DFT results

When an As dangling bond (backed by two Ga and one As) with Se in place of the As near the interface of Al2O3 on As-terminated GaAs(001) (in GaAs, 1.2 Å from the lower As-terminated GaAs(001)/Al2O3 interface (no. 2)) is calculated with r2SCAN (remark: one site in one model; not checked against measurements), the passivation reaction energy (negative if exothermic) exchanging atoms with trigonal Se and grey As (Fermi level at mid-gap of GaAs) is -0.28 eV.